| compound | space group | system | theory | result |
|---|---|---|---|---|
| Ti-Mo-Bi compound Ti4MoBi | C2/m, monoclinic | (010)-oriented surface, 5.1 Å film | DFT-PBEsol | density of states within about 0.2 eV of the Fermi level 1.312 states/eV per atom |
| Al4InP2Sb3 | Cm, monoclinic | - | PET-MAD-S 1.6+D3(BJ) (machine-learned potential) | transverse speed of sound in a polycrystal 2.773 km/s; elastic Debye temperature 310.5 K |
| (001)-oriented wolframite-type gallium orthotantalate surface | - | 12.4 Å film | DFT (LDA) | electron affinity 4.19 eV |
| Hf-Pd-Cu compound Hf4PdCu | Cmmm, orthorhombic | neutral antisite Pd on the Cu sublattice, 36-atom cell, from the pure elements | r2SCAN+D3(BJ)-ATM | formation energy -1.09 eV |